1. Mo$_2$SSe$_3$ (Cm, no. 8), 2D sheet, 1L: HSE06@PBE (remark: doubtful) electron affinity 3.30 eV